First-principles data

1. orthorhombic GeRuS [Pmn21]: r2SCAN (remark: without LO-TO splitting) highest-frequency Γ mode without LO–TO splitting 413 1/cm
2. monoclinic Ru2SbAs3 [Pm]: r2SCAN high-frequency dielectric constant ε_∞ 20.9, ionic part of the relative permittivity 13.1, RI 4.57, linear birefringence 0.815, reflectivity below the band gap 0.411, electronic polarizability α_e 22.5 Å³ per formula unit
3. orthorhombic Hg2CdTe2Se [Cmc21]: r2SCAN + spin-orbit coupling (remark: The undoped crystal's own electrons and holes change the coefficient by 10 μV/K or more up to 10¹⁹ per cm³ at 300 K, up to 10²⁰ at 600 K and up to 10²⁰ at 900 K, and the second set's often at heavier doping and lower temperature too. Those values, of which some even have their sign reversed, hang on the gap, and on giving electrons and holes the same relaxation time. r2SCAN can close a real gap. HSE06 gives these bands a gap of 0.25 eV) 300 K thermoelectric power (TEP) without doping -79 μV/K, 600 K thermoelectric power (TEP) without doping -79 μV/K, 900 K thermoelectric power (TEP) without doping -78 μV/K
4. BaS2O7 [P-1]: r2SCAN high-frequency dielectric constant ε_∞ 2.12, ionic part of the relative permittivity 3.86, RI 1.46, linear birefringence 0.022, reflectivity below the band gap 0.035, electronic polarizability α_e 12.4 Å³ per formula unit
5. Ca3SbAs [Pmmn], electrons: HSE06 + spin-orbit coupling thermoelectric power at 900 K and a carrier density of 1e+18 cm⁻³ -668 μV/K, thermoelectric power at 900 K and a carrier density of 1e+19 cm⁻³ -474 μV/K, thermoelectric power at 900 K and a carrier density of 1e+20 cm⁻³ -287 μV/K, thermoelectric power at 900 K and a carrier density of 1e+21 cm⁻³ -124 μV/K
6. ramsdellite MnO2 [Pnma]: r2SCAN+U total magnetic moment per atom 0.00 μB/atom
7. K3AsS3 [P213]: r2SCAN+rVV10 and r2SCAN position of the strongest infrared absorption band 327 1/cm, maximum IR mode intensity 665 km/mol, combined IR intensity of all vibrational modes 1288 km/mol, largest ω_LO among the polar modes 367 1/cm
8. MgFeAlO4 [P4122]: r2SCAN+U isochoric specific heat capacity (298 K) 0.722 J/g·K
9. hexagonal Ba3Nb6Si4O26 [P-62m]: r2SCAN (remark: has imaginary modes) most negative phonon frequency -160 1/cm, upper limit of the phonon spectrum 1225 1/cm, highest zone-centre LO frequency 1224 1/cm
10. hexagonal rubidium arsenide [P63/mmc]: r2SCAN + spin-orbit coupling (remark: The undoped crystal's own electrons and holes change the coefficient by 10 μV/K or more up to 10¹⁹ per cm³ at 300 K, up to 10²⁰ at 600 K and up to 10²¹ at 900 K, and the second set's often at heavier doping and lower temperature too. Those values, of which some even have their sign reversed, hang on the gap, and on giving electrons and holes the same relaxation time. r2SCAN usually makes a gap too narrow. HSE06 gives these bands a gap of 0.39 eV) 300 K thermoelectric power (TEP) without doping -253 μV/K, 600 K thermoelectric power (TEP) without doping -146 μV/K, 900 K thermoelectric power (TEP) without doping -127 μV/K
11. scheelite-type yttrium orthovanadate [I41/a], at 300 K: r2SCAN median phonon MFP for thermal transport 23 nm, v_median of heat-carrying phonons 3.4 km s⁻¹, median lifetime of heat-carrying phonons 5.9 ps
12. RbSmO2 [R-3m], at 300 K: r2SCAN intragranular κ_lat along the a axis (grain size 100 nm) 6.1 W m-1 K-1, lattice thermal conductivity along the b axis within a single 100 nm grain 6.1 W m-1 K-1, intragranular κ_lat along the c axis (grain size 100 nm) 2.5 W m-1 K-1
13. monoclinic calcium peroxide [C2/c], at 300 K: r2SCAN phonon thermal conductivity 13 W m-1 K-1, κ_lat without phonon-isotope scattering 14 W m-1 K-1, κ_lat (grain size 100 nm) 10 W m-1 K-1, thermal diffusivity α (lattice only) 5.0 mm²/s, C_V per unit volume 2.68 MJ/(m³ K), heat-capacity-weighted anharmonic phonon linewidth as a percentage of frequency 1.2
14. cubic zirconium dodecaboride [Fm-3m]: r2SCAN average second-order on-site IFC of Zr atoms 102 N/m, average second-order on-site IFC of B atoms 338 N/m
15. LaYV2O8 [I-4m2], at 600 K: r2SCAN frequency at which the normalised accumulated lattice thermal conductivity for 100 nm crystallites reaches 50% 69 1/cm, frequency at which the normalised accumulated lattice thermal conductivity for 100 nm crystallites reaches 90% 265 1/cm
16. Ag2GaBO4 [I-4]: r2SCAN + spin-orbit coupling (remark: The undoped crystal's own electrons and holes change the coefficient by 10 μV/K or more up to 10¹⁸ per cm³ at 600 K and up to 10¹⁹ at 900 K, and the second set's often at heavier doping and lower temperature too. Those values, of which some even have their sign reversed, hang on the gap, and on giving electrons and holes the same relaxation time. r2SCAN usually makes a gap too narrow. HSE06 gives these bands a gap of 2.03 eV) undoped a-axis Seebeck coefficient at 600 K -598 μV/K, undoped a-axis Seebeck coefficient at 900 K -405 μV/K, S_c (undoped, 600 K) -636 μV/K, S_c (undoped, 900 K) -430 μV/K